{"compound": "RbTl2HoCl6", "space_group": "R3, #146", "method": "r2SCAN+rVV10", "remark": "4f levels left out", "calculated band gap [eV]": 4.62}
{"compound": "MgZn2Br6·6H2O", "space_group": "Immm", "method": "hybrid DFT (HSE06)", "calculated band gap [eV]": 5.09}
{"compound": "Na3HO", "space_group": "P2_1/m, #11", "method": "DFT (r2SCAN)", "calculated band gap [eV]": 2.67}
{"compound": "Pd2CuAg5", "space_group": "Pbam", "method": "DFT (r2SCAN)", "calculated band gap [eV]": 0.00}
{"compound": "Ca4Al2N", "space_group": "I41/amd", "method": "DFT (r2SCAN)", "calculated band gap [eV]": 0.00}
{"compound": "V2CoIr9", "space_group": "P4/mmm, #123", "method": "DFT (r2SCAN)", "calculated band gap [eV]": 0.00}
{"compound": "Co2PdPt3", "space_group": "P4/mmm, #123", "method": "DFT (r2SCAN)", "calculated band gap [eV]": 0.00}
{"compound": "PdCuAsO", "space_group": "P4/nmm, #129", "method": "hybrid DFT (HSE06)", "calculated band gap [eV]": 0.00}